Calculated properties

[PBEsol ΔSCF on r2SCAN+rVV10 geometries] bare CoSi2(111), ending in a Si-Co-Si trilayer, surface Co atom (bonded to 7 Si, and to Si of the adsorbate; 0.5 Å below the adsorbate-free surface's top heavy atom) beside intact adsorbed SiF2, coverage 0.91 per nm² (remark: its lab check passed, but had no case like this; its calibration, in a metal, may not carry over): Fermi-referenced Co 2p3/2 XPS binding energy calibrated to a single measured peak = 778.61 eV